{"formula": "rhombohedral Sc₂Zn₁₇ intermetallic", "sg": "No. 166", "xc": "DFT-r2SCAN", "unscreened plasma energy of free electrons [eV]": 4.24, "lowest plasmon [eV]": 12.67, "sunlight absorbed by an opaque piece [%]": 36, "daylight through a 10 nm film [%]": 15, "width of hyperbolic range [eV]": 0.00, "mean interband ε2 from 800 to 2500 nm": 50}
{"formula": "Cu4AuZn4", "sg": "I4/mmm", "xc": "DFT-r2SCAN", "unscreened plasma energy of free electrons [eV]": 8.83, "least unscreened plasma energy over polarisations [eV]": 8.76, "lowest plasmon [eV]": 11.10, "plasmonic quality −ε1/ε2 at 633 nm": 2.5, "sunlight absorbed by an opaque piece [%]": 18, "daylight through a 10 nm film [%]": 38}